We ran r2SCAN with spin–orbit coupling + Boltzmann transport with a constant relaxation time on Ru2Si [#62] (structure optimized with r2SCAN, axes chosen so that c > a > b) (remark: the same calculation in r2SCAN missed its lab check on Hall coefficients for a constant mean free path; a component's sign depends on the scattering that is assumed) and found that its ordinary weak-field Hall coefficient at 295 K (negative if electron-like) (field along a) is 3.64 ×10⁻¹⁰ m³/C, its ordinary weak-field Hall coefficient at 295 K (negative if electron-like) (field along b) is 0.994 ×10⁻¹⁰ m³/C, its ordinary weak-field Hall coefficient at 295 K (negative if electron-like) (field along c) is 0.543 ×10⁻¹⁰ m³/C and its ordinary weak-field Hall coefficient at 295 K (negative if electron-like) (averaged over directions) is 1.73 ×10⁻¹⁰ m³/C.
We ran LAK + Boltzmann transport with a constant mean free path on K4Au7Ge2 [R-3m] (r2SCAN structure) (remark: the same calculation in r2SCAN missed its lab check) and found that its ordinary weak-field Hall coefficient at 295 K (negative if electron-like) (field along a) is -3.87 ×10⁻¹⁰ m³/C, its ordinary weak-field Hall coefficient at 295 K (negative if electron-like) (field along c) is -23.2 ×10⁻¹⁰ m³/C and its ordinary weak-field Hall coefficient at 295 K (negative if electron-like) (averaged over directions) is -10.3 ×10⁻¹⁰ m³/C.
We ran PBEsol + Boltzmann transport with a constant relaxation time on K2Cs [#194] (structure optimized with r2SCAN) (remark: the same calculation in r2SCAN missed its lab check on Hall coefficients for a constant mean free path) and found that its ordinary weak-field Hall coefficient at 295 K (negative if electron-like) (field along a) is -10.6 ×10⁻¹⁰ m³/C, its ordinary weak-field Hall coefficient at 295 K (negative if electron-like) (field along c) is -4.51 ×10⁻¹⁰ m³/C and its ordinary weak-field Hall coefficient at 295 K (negative if electron-like) (averaged over directions) is -8.59 ×10⁻¹⁰ m³/C.
When skutterudite NiSb3 (structure optimized with r2SCAN) is calculated with PBEsol + Boltzmann transport with a constant mean free path (remark: the same calculation in r2SCAN missed its lab check), the ordinary weak-field Hall coefficient at 295 K (negative if electron-like) is -7.16 ×10⁻¹⁰ m³/C.